1. trigonal In6As3SbP2 (No. 157), -1% uniaxial strain along [0001]: GGA-PBEsol energy relative to the unstrained cell 0.835 meV/atom, uniaxial stress, positive in tension -0.935 GPa
2. rhombohedral PdAu (No. 166), +0.5% biaxial strain in the (0001) plane: PET-OMAD-S (machine-learned potential) energy relative to the unstrained cell 0.579 meV/atom, mean in-plane stress, positive in tension 1.169 GPa